DFT results

With HSE, we obtain for B<sub>7</sub>N<sub>4</sub>P<sub>3</sub> in #119 (+2% uniaxial strain along [100]) a calculated smallest direct gap of 1.466 eV, an energy relative to the unstrained cell of 5.279 meV/atom and a uniaxial stress, positive in tension of 10.63 GPa. With TM, we obtain for ordered Sn<sub>3</sub>Te<sub>0.5</sub>Se<sub>0.5</sub> in #25 (-1.6% biaxial strain in the (010) plane) (remark: doubtful) a density of states within about 0.4 eV of the Fermi level of 0.392 states/eV per atom. Calculations on Sc6WO12 in R-3 (-1.2% biaxial strain in the (0001) plane) with HSE yield a calculated smallest direct gap of 4.903 eV, an energy relative to the unstrained cell of 3.698 meV/atom and a mean in-plane stress, positive in tension of -4.124 GPa. With r²SCAN, we obtain for In<sub>3</sub>V<sub>2</sub>Hf<sub>3</sub> in #71 a volume of 19.4 Å³ per atom. With HISS, we obtain for C<sub>14</sub>H<sub>26</sub>PdO<sub>6</sub> in #2 a calculated band gap of 4.61 eV. With r²SCAN, we obtain for Co5Mo3 in P4/mmm (remark: not the ground state) a density of 9.604 g/cm³, a mean distance to the nearest neighbour of 2.524 Å, a lattice constant a of 3.047 Å, a lattice constant c of 10.85 Å and a mean distance from the Co site to its 8 nearest neighbours of 2.535 Å. With MS2, we obtain for ordered Mg<sub>0.5</sub>Zn<sub>0.5</sub>S in #26 (-2.4% uniaxial strain along [010]) a hole mass (harmonic mean over directions) of 0.690 m_e. Calculations on B2 cesium bromide (-1.6% biaxial strain in the (110) plane) with TPSS (remark: doubtful) yield a hole mass (harmonic mean over directions) of 1.306 m_e. Calculations on Al7AsSb6 in I-4m2 with MACE-MPA-0 (machine-learned potential) (remark: without LO-TO splitting) yield a top optical phonon of 296 cm⁻¹. With GW (G0W0@r2SCAN), we obtain for GeSiO4 in Cmmm (on the lattice of SnSiO4) a calculated smallest direct gap of 3.691 eV. Calculations on Al<sub>6</sub>CuRu<sub>2</sub> in #12 (C2/m order) with MACE-MPA-0 (machine-learned potential) yield a shear modulus (Hill average) of 37.97 GPa, a Young's modulus (Hill average) of 102.0 GPa, a highest zone-centre vibration of the computed cell of 320.8 cm⁻¹, an energy relative to the Immm order of 5.248 meV/atom, a Poisson's ratio (Hill average) of 0.343 and a longitudinal speed of sound in a polycrystal of 5.803 km/s. With HSE06+D3, we obtain for InTlCl<sub>6</sub> in #5 a calculated smallest direct gap of 3.869 eV. With MACE-MPA-0 (machine-learned potential), we obtain for Bi<sub>2</sub>Ba<sub>3</sub>O<sub>7</sub> in #139 a volume of 18.4 Å³ per atom. Calculations on Sc3HfN4 in Cmmm with r²SCAN yield an energy of formation of -2.24 eV per atom. With r²SCAN, we obtain for Zr5Bi in Cmmm a calculated band gap of 0.00 eV. Calculations on C<sub>7</sub>H<sub>13</sub>ClN<sub>2</sub>O<sub>5</sub> in #14 (+2.4% shear strain between [001] and [010]) with DFT-LDA yield a mean electron mass of 3.69 electron masses.